* C6H16Al2Cl4N2 (No. 2), pressure: 1.5 GPa: r²SCAN+D3(BJ) (remark: without LO-TO splitting) top optical phonon 3154 cm⁻¹
* Ba4SbTe2Br (No. 139): PET-OMAD-S+D3(BJ) (machine-learned potential) (remark: without LO-TO splitting) top optical phonon 118 cm⁻¹